Calculated properties

[a learned potential (on structures that it relaxed and DFT didn't)] WTa3 (Immm), ion: Ta, by: vacancy, directions: 1: migration barrier for Ta by vacancies along the easiest path, by a learned potential = 1.09 eV